Simulation summary

rev-vdW-DF2 run on iPrNH2 adsorbed on bare Cu(111), undissociated, 1.14 molecules/nm² finished: shortest adsorbate–surface N–Cu distance = 2.11 Å